{"formula": "MoFeIr₂", "sg": "Pmmm", "case": "in the CrFeIr₂ lattice", "xc": "AM05", "density of electronic states g(E) within roughly 0.2 eV on either side of the Fermi level [states/eV per atom]": 0.773, "⟨vF⟩ [10⁵ m/s]": 4.195, "DOS spin polarization near EF [%]": 10.31, "maximum site-projected spin moment [Bohr magnetons]": 1.939}
{"formula": "Co6ZrSi4", "sg": "P-6m2", "xc": "GGA-PBEsol", "cell parameter a [angstrom]": 6.461, "c-axis length [angstrom]": 3.529, "calculated density [g/cc]": 7.253, "mean nearest-neighbour distance [angstrom]": 2.292}